First-principles data

| Formula | Space group | Functional | Mean linear thermal expansion at 300 K in the full quasi-harmonic approximation by r2SCAN+U [10⁻⁶/K] | Share of the positive part of the expansion at 300 K that modes with a negative Grüneisen parameter cancel, by r2SCAN+U [%] |
|---|---|---|---|---|
| CuCr2O4 (copper chromite) | I4_1/amd | r²SCAN+U | 10.7 | 0.00 |
| CaV2(AsO4)2F2 | C2 | r²SCAN+U | 5.4 | 11 |